Simulation summary

According to r2SCAN+rVV10, the reaction HF(g) → F(surface) + 1/2 H2(g) on aluminum (110) surface, bare before adsorption, with 4.4 × 10¹⁴ F atoms/cm² adsorbed (cell area 0.90 nm²) (remark: this method missed its lab check; a rebuilt layer, which a real surface needn't reach) has an average ΔE of reaction over the coverage range from zero to the present coverage of -1.91 eV.
At the rev-vdW-DF2//r2SCAN+rVV10 level, the reaction S(surface) + HF(g) + 1/2 H2(g) → F(surface) + H2S(g) on monolayer MoS2 with 8.6 S per nm² replaced by F (cell area 1.40 nm²) (remark: not checked against measurements; a rebuilt layer, which a real surface needn't reach) shows an average ΔE of reaction over the coverage range from zero to the present coverage of 1.60 eV and a coverage-averaged reaction energy, 5.7 nm⁻² → this coverage of 1.26 eV.
At the HSE06//r2SCAN+rVV10 level, the reaction OH(surface) + 1/2 F2(g) → F(surface) + 1/2 O2(g) + 1/2 H2(g) on AlN(10-10), with one OH on each top Al and one H on each top N, after replacing 1.1 OH per nm² by F (cell area 0.93 nm²) (remark: not checked against measurements; the starting surface has a lower form) shows an average ΔE of reaction over the coverage range from zero to the present coverage of -0.75 eV.
According to r2SCAN+rVV10, the reaction O(g) → O(surface) on tungsten (110) surface, bare before adsorption, with 3.5 × 10¹⁴ O atoms/cm² adsorbed (cell area 0.85 nm²) (remark: this method missed its lab check) has an average ΔE of reaction over the coverage range from zero to the present coverage of -7.39 eV.
According to r2SCAN+rVV10, the reaction O(surface) + 2 HF(g) → 2 F(surface) + H2O(g) on initially unmodified, bare monoclinic HfO2(-111) in which 3.1 O per square nanometre have each given way to 2 F (cell area 1.31 nm²) (remark: not checked against measurements) has an average ΔE of reaction over the coverage range from zero to the present coverage of -2.39 eV and a coverage-averaged reaction energy, 1.5 nm⁻² → this coverage of -2.16 eV.
According to RPBE//r2SCAN+rVV10, the reaction H(surface) + 1/2 I2(g) → I(surface) + 1/2 H2(g) on Si(100)-(2×1), with one H on each dimer atom, after replacing 5.1 H per nm² by I (1.18 nm² cell) (remark: r2SCAN+rVV10 missed its lab check on metals) has an average ΔE of reaction over the coverage range from zero to the present coverage of -0.57 eV.
At the rev-vdW-DF2//r2SCAN+rVV10 level, the reaction 1/2 O2(g) → O(surface) on ruthenium (0001) surface, bare before adsorption, with 23.8 × 10¹⁴ O atoms/cm² adsorbed (cell area 0.76 nm²) (remark: r2SCAN+rVV10 missed its lab check; a rebuilt layer, which a real surface needn't reach; r2SCAN+rVV10's magnetism here may be an artefact) shows an average ΔE of reaction over the coverage range from zero to the present coverage of -1.74 eV and a coverage-averaged reaction energy, 15.9 nm⁻² → this coverage of -0.59 eV.
At the RPBE//r2SCAN+rVV10 level, the reaction 1/2 H2(g) → H(surface) on copper (100) surface, bare before adsorption, with 15.8 × 10¹⁴ H atoms/cm² adsorbed (cell area 1.01 nm²) (remark: r2SCAN+rVV10 missed its lab check; a rebuilt layer, which a real surface needn't reach) shows an average ΔE of reaction over the coverage range from zero to the present coverage of 0.06 eV and a coverage-averaged reaction energy, 11.8 nm⁻² → this coverage of 0.33 eV.
According to rev-vdW-DF2//r2SCAN+rVV10, the reaction O(surface) + 1/2 S2(g) → S(surface) + 1/2 O2(g) on initially bare bixbyite In2O3(111), after replacing 3.4 O per nm² by S (cell area 1.78 nm²) (remark: not checked against measurements) has an average ΔE of reaction over the coverage range from zero to the present coverage of 0.53 eV.
According to r2SCAN+rVV10, the reaction 2 N(surface) + 3 H2O(g) → 3 O(surface) + 2 NH3(g) on rearranged form of bare β-Si3N4(0001), after replacing 2 N by 3 O at 5.3 places per nm² (1.50 nm² cell) (remark: not checked against measurements; a rebuilt layer, which a real surface needn't reach; its edge-sharing tetrahedra may be unusually reactive; the slab may be too thin) has an average ΔE of reaction over the coverage range from zero to the present coverage of -5.29 eV and a coverage-averaged reaction energy, 4.0 nm⁻² → this coverage of -4.27 eV.
According to r2SCAN+rVV10, the reaction OH(surface) + 1/2 F2(g) → F(surface) + 1/2 O2(g) + 1/2 H2(g) on hydroxylated wurtzite ZnO(0001), with 5.6 bridging OH per nm², after replacing 1.8 OH per nm² by F (1.08 nm² cell) (remark: not checked against measurements; the polar slab has an unscreened field) has an average ΔE of reaction over the coverage range from zero to the present coverage of -0.81 eV.
According to HSE06//r2SCAN+rVV10, the reaction O(surface) + 2 HF(g) → 2 F(surface) + H2O(g) on (0001) face of α-quartz (SiO2), originally adsorbate-free and capped by Si-O-Si bridges, with 2.8 × 10¹⁴ O atoms/cm² each replaced by 2 F (cell area 1.44 nm²) (remark: not checked against measurements; a rebuilt layer, which a real surface needn't reach) has an average ΔE of reaction over the coverage range from zero to the present coverage of -1.24 eV and a coverage-averaged reaction energy, 1.4 nm⁻² → this coverage of -0.82 eV.